DFT results

PBEsol gives Ir$_{3}$V in Pm-3m, No. 221 a ρ of 19.08 g/cm3, an energy relative to competing phases of 25 meV atom⁻¹ and a DOS at E$_{F}$ of 0.51 per eV per atom.
r2SCAN predicts that ScBaF$_{5}$ in C2/c, No. 15 has a ρ of 4.83 g/cm3, an energy relative to competing phases of 32 meV atom⁻¹ and a cohesive energy per atom of 5.74 eV atom⁻¹.
r2SCAN gives Co$_{2}$Fe$_{8}$Ge in P-1, No. 2 a ρ of 8.22 g/cm3, an energy relative to competing phases of 21 meV atom⁻¹, a cohesive energy per atom of 4.70 eV atom⁻¹ and a DOS at E$_{F}$ of 0.50 per eV per atom.
r²SCAN+rVV10 gives β1-InMg$_{3}$ a ρ of 3.54 g/cm3, an energy relative to competing phases of -11 meV atom⁻¹, a cohesive energy per atom of 2.14 eV atom⁻¹ and a DOS at E$_{F}$ of 0.40 per eV per atom.
r2SCAN predicts that La$_{2}$Si$_{3}$O$_{9}$ in P-1, No. 2 has a ρ of 3.90 g/cm3, an energy relative to competing phases of 139 meV atom⁻¹ and a cohesive energy per atom of 6.64 eV atom⁻¹.
r2SCAN gives SnRh$_{3}$ in Pm-3m, No. 221 (non-spin-polarized) a ρ of 11.75 g/cm3, a cohesive energy per atom of 5.14 eV atom⁻¹ and a DOS at E$_{F}$ of 0.888 per eV per atom.
r2SCAN gives Zr$_{12}$CdCa$_{7}$O$_{32}$ in Cm, No. 8 a ρ of 4.48 g/cm3, an energy relative to competing phases of 67 meV atom⁻¹ and a cohesive energy per atom of 6.84 eV atom⁻¹.
r2SCAN predicts that As in R-3m (no spin) has a ρ of 4.36 g/cm3 and a cohesive energy per atom of 2.86 eV atom⁻¹. Measurements on As (α, R-3m) find a density of 5778 kg/m³, or 5.778 g/cm³ (299 K).
r2SCAN gives Tm2Ni4Ga3 in Cmce a ρ of 9.61 g/cm3, an energy relative to competing phases of 37 meV atom⁻¹ and a DOS at E$_{F}$ of 0.51 per eV per atom.
r2SCAN gives ReTiB in Cmcm, No. 63 a ρ of 11.58 g/cm3, an energy relative to competing phases of 5 meV atom⁻¹, a cohesive energy per atom of 6.90 eV atom⁻¹ and a DOS at E$_{F}$ of 0.28 per eV per atom.
r2SCAN predicts that Bi$_{3}$Ca$_{5}$O in P6$_{3}$/mcm, No. 193 has a ρ of 5.77 g/cm3, an energy relative to competing phases of 108 meV atom⁻¹, a cohesive energy per atom of 3.68 eV atom⁻¹ and a DOS at E$_{F}$ of 0.58 per eV per atom.
r²SCAN+rVV10 predicts that GaAg in Pmmn, No. 59 has a ρ of 8.85 g/cm3, an energy relative to competing phases of 31 meV atom⁻¹, a cohesive energy per atom of 3.09 eV atom⁻¹ and a DOS at E$_{F}$ of 0.25 per eV per atom.
r²SCAN+rVV10 predicts that Bi$_{3}$Ga$_{4}$As in P-43m, No. 215 has a ρ of 7.00 g/cm3, an energy relative to competing phases of 47 meV atom⁻¹, a cohesive energy per atom of 2.92 eV atom⁻¹ and a DOS at E$_{F}$ of 0.03 per eV per atom.
r2SCAN predicts that MgAg$_{2}$GeTe$_{4}$ in I-42m, No. 121 has a ρ of 5.34 g/cm3, an energy relative to competing phases of 15 meV atom⁻¹ and a cohesive energy per atom of 2.87 eV atom⁻¹.
r²SCAN+rVV10 gives Re3Ni in Pmmn a ρ of 18.98 g/cm3, an energy relative to competing phases of 25 meV atom⁻¹, a cohesive energy per atom of 7.32 eV atom⁻¹ and a DOS at E$_{F}$ of 0.45 per eV per atom.
r2SCAN gives TaMnGe in P-62m a ρ of 11.40 g/cm3, an energy relative to competing phases of -35 meV atom⁻¹, a cohesive energy per atom of 5.36 eV atom⁻¹ and a DOS at E$_{F}$ of 0.40 per eV per atom.
r²SCAN+rVV10 gives LiNaS in P4/nmm, No. 129 a ρ of 1.99 g/cm3, an energy relative to competing phases of -16 meV atom⁻¹ and a cohesive energy per atom of 3.35 eV atom⁻¹.
r2SCAN gives Ga$_{2}$Bi$_{5}$O$_{12}$ in C2/m, No. 12 a ρ of 8.88 g/cm3, an energy relative to competing phases of 58 meV atom⁻¹, a cohesive energy per atom of 4.02 eV atom⁻¹ and a DOS at E$_{F}$ of 0.34 per eV per atom.
r2SCAN gives Ta$_{3}$TiSi$_{2}$ in Fmm2, No. 42 a ρ of 11.30 g/cm3, an energy relative to competing phases of -8 meV atom⁻¹, a cohesive energy per atom of 6.97 eV atom⁻¹ and a DOS at E$_{F}$ of 0.59 per eV per atom.
r2SCAN predicts that Co$_{3}$Fe$_{2}$Si in P-3m1, No. 164 has a ρ of 7.85 g/cm3, an energy relative to competing phases of 15 meV atom⁻¹, a cohesive energy per atom of 5.03 eV atom⁻¹ and a DOS at E$_{F}$ of 0.22 per eV per atom.
r²SCAN+rVV10 predicts that Sr2Ca2NF5 in Immm has a ρ of 3.73 g/cm3, an energy relative to competing phases of 71 meV atom⁻¹ and a cohesive energy per atom of 5.18 eV atom⁻¹.
r²SCAN+rVV10 predicts that MoZrGe in Pnma, No. 62 has a ρ of 8.30 g/cm3, an energy relative to competing phases of -30 meV atom⁻¹, a cohesive energy per atom of 6.02 eV atom⁻¹ and a DOS at E$_{F}$ of 0.40 per eV per atom.
r2SCAN predicts that Ga$_{9}$Rh$_{3}$La$_{2}$ in C2/c, No. 15 has a ρ of 8.25 g/cm3, an energy relative to competing phases of -20 meV atom⁻¹, a cohesive energy per atom of 4.30 eV atom⁻¹ and a DOS at E$_{F}$ of 0.35 per eV per atom.
r2SCAN gives Rh$_{6}$HfY$_{5}$ in Immm, No. 71 a ρ of 8.81 g/cm3, an energy relative to competing phases of 10 meV atom⁻¹, a cohesive energy per atom of 5.84 eV atom⁻¹ and a DOS at E$_{F}$ of 0.52 per eV per atom.